First-principles data

When Ba3Mo2O7 (space group I4/mmm) (bands: r2scan, kelvin: 600) is calculated with r²SCAN+DMFT on the frontier bands at 600 K, the single-axis instantaneous local moment (frontier-band DMFT) is 1.52 μB. We ran r²SCAN+DMFT on the frontier bands at 600 K on Y2Nb2O7 pyrochlore (bands: r2scan, kelvin: 600) and found that its single-axis instantaneous local moment (frontier-band DMFT) is 0.99 μB. When YMoO3 (space group Pnma) is calculated with r²SCAN+DMFT on the frontier bands at 600 K, the single-axis instantaneous local moment (frontier-band DMFT) is 2.96 μB. We ran r²SCAN+DMFT on the frontier bands at 600 K with J = 0 eV on KTiTe2 (space group R-3m) (j: 0.0, bands: r2scan, kelvin: 600) and found that its single-axis instantaneous local moment (frontier-band DMFT) is 1 μB. When cubic BaMoO3 (u: 4.6, j: 0.46, bands: r2scan, kelvin: 600) is calculated with r²SCAN+DMFT on the frontier bands at 600 K with U = 4.6 eV and J = 0.46 eV, the single-axis instantaneous local moment (frontier-band DMFT) is 1.67 μB. When Ca2VO4 (space group Pbca) (bands: r2scan, kelvin: 600) is calculated with r²SCAN+DMFT on the frontier bands at 600 K, the single-axis instantaneous local moment (frontier-band DMFT) is 0.99 μB. We ran r²SCAN+DMFT on the frontier bands at 600 K on ordered Sr0.5Ca0.5VO3 (space group Pmc21) (bands: r2scan, kelvin: 600) and found that its single-axis instantaneous local moment (frontier-band DMFT) is 1.01 μB. We ran r²SCAN+DMFT on the frontier bands at 600 K on ZnV2O4 (space group I41/a) (bands: r2scan, kelvin: 600) and found that its single-axis instantaneous local moment (frontier-band DMFT) is 1.99 μB. We ran r²SCAN+DMFT on the frontier bands at 600 K on MoOCl2 (space group Immm) and found that its single-axis instantaneous local moment (frontier-band DMFT) is 1.3 μB. We ran r²SCAN+DMFT on the frontier bands at 600 K with U = 3.5 eV and J = 0.45 eV on V2O3 (space group C2/c) (u: 3.5, j: 0.45, bands: r2scan, kelvin: 600) and found that its single-axis instantaneous local moment (frontier-band DMFT) is 1.87 μB. We ran r²SCAN+DMFT on the frontier bands at 600 K on cubic SrVO3 and found that its single-axis instantaneous local moment (frontier-band DMFT) is 1.01 μB.